Calculated properties

formula; symmetry; method; mean atomic volume [Å3/atom]
Sc2N; R-3m; r²SCAN; 15.9
AlCuHg2Te4; I-42m; HSE06; 31.3
Bi3InO16Ta4; P1; HSE06; 13.2
O24P6V7; P-1; r²SCAN; 11.1